First-principles data

an N vacancy with added F near the interface of Al2O3 on GaN(0001), 1.5 Å into the GaN from interface 1, the Ga face, (0001), of GaN against Al2O3 | HISS (remark: one site in one model; shallow levels aren't counted) | charge state with minimum formation energy at the GaN VBM 2 e | charge state with the lowest formation energy for EF at the CBM of GaN 0.00 e
dipolar dissociation (DD) channel e⁻ + Cr(PF3)2 → [PF3]⁻ + [Cr(PF3)]⁺ + e⁻ (gas phase) | PBE0-D3(BJ)//ωB97X-D3(BJ) (remark: not checked against measurements) | thermochemical threshold at 0 K 6.68 eV
gaseous CoOI, name: iodooxocobalt | ωB97M-V//ωB97X-D3(BJ) (remark: not checked against measurements; unsure, as CCSD(T) disagrees) | ionization energy (adiabatic, cation rearranged) 9.22 eV
the aqueous cleavage of the Si-Ge bond of Si(OSiH3)2(GeH3)-GeH3 (a cluster model of SiGe under its native oxide) by water, 3 further explicit waters, in pure water, direct path with no adduct | ωB97M-V/C-PCM//B3LYP-D4 (remark: this method missed its lab check; ωB97M-V's barriers for Ge and SiGe are far above those from measured etch rates) | activation free energy at 25 °C (largest rise from the reactants or any earlier minimum) 81.0 kJ/mol | log10 of the Eyring rate constant per bond (s⁻¹) in pure water at 25 °C -1.4
F on O's site in amorphous In-Ga oxide (In:Ga = 2:1), at an O site originally bonded to Ga at 1.87 Å, Ga at 1.89 Å, In at 2.41 Å, In at 2.47 Å | HSE06 hybrid DFT (remark: a learned potential made the glass; not checked against measurements; one site in one model) | (+/-) CTL below the CBM -0.47 eV
GaInO4Zn [P2/m], Si-Li pair (SiGa–LiZn), Ga and Zn ordered in rows, charge +1, spin 1/2, about C1 symmetry, nucleus: Si with 4 O at 1.64 to 1.68 Å, part of the defect, 5.08 Å from the atom with the most spin | DD-PBE0 on HSE06 geometries | net spin within the atom's Voronoi cell 0.000 electrons
first transition state in the aqueous cleavage of the Ga-O bond of Ga(OH)2(H2O)-OIn(OH)2(H2O) (a cluster model of an oxide of In, Ga, Zn or Sn, such as IGZO or ITO) by HF with H3O⁺, 3 further explicit waters, etchant at 1 mol/L, its parts already together, a path on which the metal first binds the new group; at this point: Ga-F forms | B3LYP-D4/C-PCM | r(Ga–O_leaving) 1.889 angstrom | imaginary frequency magnitude 115 cm-1 | Ga···F distance for the bond being formed 2.592 angstrom | angle θ between the incipient bond and the bond to the leaving group (LG) 66 degrees
diffusion of the Si vacancy along the coincidence interface of tetragonal WSi2(110) with Ta-terminated WC-type TaN(0001), matched at 4:9 surface cells, rotated by 0.2°, TaN strained by 3.1% and 2.3% | r2SCAN meta-GGA (remark: this method missed its lab check; an idealized interface) | segregation energy of the defect from the WSi2 lattice interior (negative = trapped at the boundary) -1.40 eV
one He atom on free-standing monolayer 1H-WS2 with two S vacancies, one in each face and as close as they can be | transition-state theory on r2SCAN+rVV10 (remark: not checked against measurements; bonds of the sheet break open; rough, by a factor of ten or more; no tunnelling) | log10(rate/s⁻¹) for single-pore barrier crossing from the gas (p = 1 bar, T = 25 °C) -74.2 | log10(A/s⁻¹) for barrier crossing through the sheet, per pore, from the gas at 1 bar and 25 °C 5.6 | log10(rate/s⁻¹) for single-pore barrier crossing from the gas (p = 1 bar, T = 400 °C) -29.2 | log10(A/s⁻¹) for barrier crossing through the sheet, per pore, from the gas at 1 bar and 400 °C 6.2
non-crystalline In-Ga oxide of metal composition In:Ga = 1:2, O vacancy (charge +1; the missing O was bonded to 1 In and 2 Ga; nearest metals Ga at 1.5 Å, Ga at 1.9 Å, In at 2.4 Å, Ga at 3.5 Å and Ga at 3.5 Å) | r2SCAN meta-GGA (remark: not checked against measurements; a learned potential made the glass; this form is never the stable one in HSE06) | standard deviation of the complete electron paramagnetic resonance line shape from hyperfine coupling to indium, gallium and hydrogen nuclei 60.4 mT | standard deviation of the complete electron paramagnetic resonance line shape from hyperfine coupling to all indium, gallium and hydrogen nuclei but the single largest contributor 25.6 mT | PR_spin (fraction of cell, ≈180 atoms) 0.048
Au [Fm-3m], S substituting for Au in an off-center position | DFT (PBEsol) (remark: not checked against measurements) | relative formation energy of S (most stable site = 0) 0.00 eV
Si-doped monoclinic HfO2 (P21/c) with 18.8% of cation sites substituted, stress-free, one quasi-random Hf26Si6O64 cell | DFT-LDA (remark: not checked against measurements; the monoclinic phase is strongly distorted) | min(apc, bpc, cpc) 4.978 angstrom | middle pseudocubic lattice parameter 4.991 angstrom | length of the longest pseudocubic cell edge 5.236 angstrom